Crystal & Symmetry & Case & Method & Remark & Result \\
\hline
Ga$_{7}$P$_{3}$As$_{2}$Sb$_{2}$ & P1, #1 & neutral antimony vacancy (V$_\text{Sb}$) (site 2 of 2), 28-atom cell & r2SCAN+D3(BJ)-ATM+SOC & - & computed electronic gap between occupied and empty levels 0.000 eV \\
Ag4Al3 & R-3m & (11-20) surface, 7.2 Å film & SCAN+rVV10 & doubtful: it includes the strain energy of another functional's geometry & surface energy γ 1.26 J/m2 \\
(11$\bar{2}$0)-oriented Mn$_{2}$AuC surface & R$\bar{3}$m, #166 & 5.8 Å film & DFT-r2SCAN & doubtful & work function Φ 4.15 eV \\
UCuPO & P4/nmm, #129 & - & MS-PBEl & - & net spin moment 0.49 μB per atom \\